First-principles data

## La₂Ru₅Si₄ (Fmmm)
DFT (r2SCAN) results
reflectance (450 nm): 43 %
reflectance (550 nm): 50 %
reflectance (633 nm): 48 %
reflectance (650 nm): 47 %

## LaMg9Rh3 (C2/m)
DFT (r2SCAN) results
reflectance (450 nm): 59 %
reflectance (550 nm): 58 %
reflectance (633 nm): 62 %
reflectance (650 nm): 63 %

## Zr2Ir3Pt3 (Pmmm)
DFT (r2SCAN) results
reflectance (450 nm): 58 %
reflectance (550 nm): 50 %
reflectance (633 nm): 50 %
reflectance (650 nm): 50 %

## pyrochlore Bi₂Ir₂O₇
DFT (r2SCAN) results
reflectance (450 nm): 22 %
reflectance (550 nm): 12 %
reflectance (633 nm): 9 %
reflectance (650 nm): 11 %

## Sr₂ZnGe₃ (Fmmm)
DFT (r2SCAN) results
reflectance (450 nm): 46 %
reflectance (550 nm): 38 %
reflectance (633 nm): 34 %
reflectance (650 nm): 35 %

## Sr₂Mg₁₂Al₇ (P-3)
DFT (r2SCAN) results
reflectance (450 nm): 78 %
reflectance (550 nm): 76 %
reflectance (633 nm): 74 %
reflectance (650 nm): 74 %

## ZrNiIrIn (F-43m)
DFT (r2SCAN) results
reflectance (450 nm): 48 %
reflectance (550 nm): 42 %
reflectance (633 nm): 41 %
reflectance (650 nm): 42 %

## Mg₃Ga₂ (Immm)
DFT (r2SCAN) results
reflectance (450 nm): 79 %
reflectance (550 nm): 77 %
reflectance (633 nm): 69 %
reflectance (650 nm): 67 %

## La₂Zn₃GaAl₄ (P-4m2)
DFT (r2SCAN) results
reflectance (450 nm): 60 %
reflectance (550 nm): 58 %
reflectance (633 nm): 59 %
reflectance (650 nm): 59 %

## Pt₉Cu₂In (P4/mmm)
DFT (r2SCAN) results
reflectance (450 nm): 63 %
reflectance (550 nm): 67 %
reflectance (633 nm): 70 %
reflectance (650 nm): 71 %

## Sr₃Pd₄Ge₄ (Immm)
DFT (r2SCAN) results
reflectance (450 nm): 44 %
reflectance (550 nm): 55 %
reflectance (633 nm): 55 %
reflectance (650 nm): 55 %

## Hf₂Se₃ (P2₁/m)
DFT (r2SCAN) results
reflectance (450 nm): 28 %
reflectance (550 nm): 21 %
reflectance (633 nm): 26 %
reflectance (650 nm): 31 %

## SrYAuSi₃ (Fmmm)
DFT (r2SCAN) results
reflectance (450 nm): 43 %
reflectance (550 nm): 48 %
reflectance (633 nm): 45 %
reflectance (650 nm): 45 %

## YSc₂Ag₆ (C2/m)
DFT (r2SCAN) results
reflectance (450 nm): 48 %
reflectance (550 nm): 52 %
reflectance (633 nm): 52 %
reflectance (650 nm): 52 %

## LaNi₂Ge (Pmma)
DFT (r2SCAN) results
reflectance (450 nm): 46 %
reflectance (550 nm): 50 %
reflectance (633 nm): 52 %
reflectance (650 nm): 52 %

## NbIrIn (P-62m)
DFT (r2SCAN) results
reflectance (450 nm): 54 %
reflectance (550 nm): 58 %
reflectance (633 nm): 57 %
reflectance (650 nm): 56 %

## Ni₅RuGa₆ (Cmmm)
DFT (r2SCAN) results
reflectance (450 nm): 42 %
reflectance (550 nm): 44 %
reflectance (633 nm): 50 %
reflectance (650 nm): 50 %

## YPd₄Au₅ (C2/m)
DFT (r2SCAN) results
reflectance (450 nm): 50 %
reflectance (550 nm): 56 %
reflectance (633 nm): 58 %
reflectance (650 nm): 58 %

## ScRhPdCu (Pmmm)
DFT (r2SCAN) results
reflectance (450 nm): 61 %
reflectance (550 nm): 60 %
reflectance (633 nm): 55 %
reflectance (650 nm): 54 %

## YScZn2 (P4/mmm)
DFT (r2SCAN) results
reflectance (450 nm): 46 %
reflectance (550 nm): 48 %
reflectance (633 nm): 51 %
reflectance (650 nm): 51 %

## VCrMnSi (F-43m)
DFT (r2SCAN) results
reflectance (450 nm): 57 %
reflectance (550 nm): 53 %
reflectance (633 nm): 52 %
reflectance (650 nm): 51 %

## ErRhSi (Pnma)
DFT (r2SCAN) results
reflectance (450 nm): 43 %
reflectance (550 nm): 47 %
reflectance (633 nm): 42 %
reflectance (650 nm): 42 %

## Cs₃MnH₆ (Fm-3m)
DFT (r2SCAN) results
reflectance (450 nm): 10 %
reflectance (550 nm): 7 %
reflectance (633 nm): 6 %
reflectance (650 nm): 6 %

## Rh₅Zn₄In (P4/mmm)
DFT (r2SCAN) results
reflectance (450 nm): 55 %
reflectance (550 nm): 52 %
reflectance (633 nm): 51 %
reflectance (650 nm): 51 %

## Ag₅Zn₂Al₂ (P-1)
DFT (r2SCAN) results
reflectance (450 nm): 66 %
reflectance (550 nm): 68 %
reflectance (633 nm): 69 %
reflectance (650 nm): 69 %

## CaNi₆As₄ (P-6m2)
DFT (r2SCAN) results
reflectance (450 nm): 41 %
reflectance (550 nm): 45 %
reflectance (633 nm): 47 %
reflectance (650 nm): 48 %

## Ba2Zn2Sn (Cmmm)
DFT (r2SCAN) results
reflectance (450 nm): 47 %
reflectance (550 nm): 43 %
reflectance (633 nm): 45 %
reflectance (650 nm): 48 %

## Sc₅RuRh₄ (P4/mmm)
DFT (r2SCAN) results
reflectance (450 nm): 33 %
reflectance (550 nm): 42 %
reflectance (633 nm): 57 %
reflectance (650 nm): 59 %

## Co₃Pt (C2/m)
DFT (r2SCAN) results
reflectance (450 nm): 63 %
reflectance (550 nm): 63 %
reflectance (633 nm): 67 %
reflectance (650 nm): 68 %

## Ca3AlN (Pm-3m)
DFT (r2SCAN) results
reflectance (450 nm): 18 %
reflectance (550 nm): 21 %
reflectance (633 nm): 29 %
reflectance (650 nm): 29 %

## Ba₂Ir₂Sn (C2/c)
DFT (r2SCAN) results
reflectance (450 nm): 45 %
reflectance (550 nm): 48 %
reflectance (633 nm): 50 %
reflectance (650 nm): 50 %

## Sc5Pt6In (Immm)
DFT (r2SCAN) results
reflectance (450 nm): 27 %
reflectance (550 nm): 49 %
reflectance (633 nm): 62 %
reflectance (650 nm): 64 %